Q: What does r2SCAN+rVV10 give for orthorhombic La3AsS2 [Immm]?
A: The colour CIELAB (L*) is 47, the colour CIELAB (a*) is -12, the colour CIELAB (b*) is -14 and the colour CIELAB (C*) is 18.

Task: estimate the r2SCAN result for tetragonal Sr2Pd3Al4Si [P-4m2].
Answer: colour CIELAB (L*) 86, colour CIELAB (a*) -5, colour CIELAB (b*) 8 and colour CIELAB (C*) 10

Q: What does r2SCAN+rVV10 give for trigonal BaSrNi3 [P3m1]?
A: The colour CIELAB (L*) is 74, the colour CIELAB (a*) is 2, the colour CIELAB (b*) is 0.00 and the colour CIELAB (C*) is 2.

Q: What does r2SCAN give for orthorhombic ScB2C [Pbam]?
A: The colour CIELAB (L*) is 66, the colour CIELAB (a*) is 2, the colour CIELAB (b*) is 7 and the colour CIELAB (C*) is 7.

Q: What does r2SCAN give for cubic La3Ru4Ge4 [I-43m]?
A: The colour CIELAB (L*) is 75, the colour CIELAB (a*) is 1, the colour CIELAB (b*) is 0.00 and the colour CIELAB (C*) is 1.

Q: What does r2SCAN give for tetragonal SrCaAg [I4mm]?
A: The colour CIELAB (L*) is 87, the colour CIELAB (a*) is 0.00, the colour CIELAB (b*) is 19 and the colour CIELAB (C*) is 19.

Task: estimate the r2SCAN result for tetragonal MgRh2Bi [I4/mmm].
Answer: colour CIELAB (L*) 78, colour CIELAB (a*) 4, colour CIELAB (b*) -1 and colour CIELAB (C*) 4

Q: What does r2SCAN give for cubic MgZrIrCu [F-43m]?
A: The colour CIELAB (L*) is 70, the colour CIELAB (a*) is 6, the colour CIELAB (b*) is -8 and the colour CIELAB (C*) is 10.

Task: estimate the r2SCAN result for orthorhombic Zr3Cu4Si4 [Immm].
Answer: colour CIELAB (L*) 75, colour CIELAB (a*) -1, colour CIELAB (b*) 4 and colour CIELAB (C*) 4

Task: estimate the r2SCAN result for tetragonal La2ScAu3Al4 [P-4m2].
Answer: colour CIELAB (L*) 77, colour CIELAB (a*) 2, colour CIELAB (b*) 0.00 and colour CIELAB (C*) 2

Q: What does r2SCAN give for tetragonal Mg5Ga4Al4 [I4/m]?
A: The colour CIELAB (L*) is 89, the colour CIELAB (a*) is -2, the colour CIELAB (b*) is -2 and the colour CIELAB (C*) is 3.

Q: What does r2SCAN give for monoclinic NiCu8Au2 [C2/m]?
A: The colour CIELAB (L*) is 84, the colour CIELAB (a*) is 0.00, the colour CIELAB (b*) is 7 and the colour CIELAB (C*) is 7.

Task: estimate the r2SCAN result for cubic MgCuAu2 [Fm-3m].
Answer: colour CIELAB (L*) 87, colour CIELAB (a*) 7, colour CIELAB (b*) 2 and colour CIELAB (C*) 7

Task: estimate the r2SCAN result for cubic Y2C [Fd-3m].
Answer: colour CIELAB (L*) 70, colour CIELAB (a*) -9, colour CIELAB (b*) 15 and colour CIELAB (C*) 18

Q: What does r2SCAN give for cubic ZrMoCr4 [F-43m]?
A: The colour CIELAB (L*) is 84, the colour CIELAB (a*) is 0.00, the colour CIELAB (b*) is 1 and the colour CIELAB (C*) is 1.

Q: What does r2SCAN give for orthorhombic Ca6Au2Ga [Fmmm]?
A: The colour CIELAB (L*) is 89, the colour CIELAB (a*) is -5, the colour CIELAB (b*) is 13 and the colour CIELAB (C*) is 14.